Crystal, Symmetry, Case, Theory, Remark, Result, experiment
ScPdIn5, P4/mmm, "Zr substituting for Sc, 1 in 4", DFT-r2SCAN, -, lattice constant a 4.640 Å; lattice constant c 7.238 Å; mean distance from the doped site to its 14 nearest neighbours 3.243 Å; change in volume per atom -0.219 %, -
Cd₂Zn₂S₃Se, #42, "Te incorporated on the S sublattice (site 2 of 2), 1 in 12", DFT-r2SCAN, -, lattice constant a 8.034 Å; lattice constant b 8.117 Å; lattice constant c 11.60 Å; mean distance from the doped site to its 4 nearest neighbours 2.671 Å; change in volume per atom 2.346 %, -
W₃VSe₈, #187, "I incorporated on the Se sublattice (site 3 of 4), 1 in 24", rev-vdW-DF2, -, lattice constant a 3.317 Å; lattice constant c 26.02 Å; mean distance from the doped site to its 3 nearest neighbours 2.793 Å; change in volume per atom 0.302 %, -
CaCuF₅, #15, "Na incorporated on the Ca sublattice, 1 in 4", DFT-r2SCAN, not the ground state, lattice constant a 8.880 Å; lattice constant b 6.365 Å; lattice constant c 7.472 Å; mean distance from the doped site to its 7 nearest neighbours 2.328 Å; change in volume per atom -0.875 %, -
Ti₃SiGe₂, #194, "Mn incorporated on the Ti sublattice (next to 6 Ge), 1 in 18", DFT-r2SCAN, -, lattice constant a 3.571 Å; lattice constant c 18.63 Å; mean distance from the doped site to its 6 nearest neighbours 2.531 Å; change in volume per atom -0.280 %, -
Na₂CdSnS₄, #82, "Sr incorporated on the Na sublattice (site 2 of 2), 1 in 8", DFT-r2SCAN, -, lattice constant a 6.672 Å; mean distance from the doped site to its 4 nearest neighbours 2.941 Å; change in volume per atom -0.876 %, -
LaPd₄ZnAl₂, #166, "Cd incorporated on the Zn sublattice, 1 in 4", DFT-r2SCAN, -, lattice constant a 4.290 Å; lattice constant c 26.81 Å; mean distance from the doped site to its 8 nearest neighbours 2.688 Å; change in volume per atom 1.302 %, -
rutile tin dioxide, -, -, DFT-PBEsol, -, lattice constant a 4.773 Å; lattice constant c 3.216 Å; density 6.829 g/cm³; mean distance to the nearest neighbour 2.067 Å; mean distance from Sn to its 6 nearest neighbours 2.071 Å, "a = 4.72, c = 3.16 Å (rutile type), density = 6.95 g/cm³ (298 K)"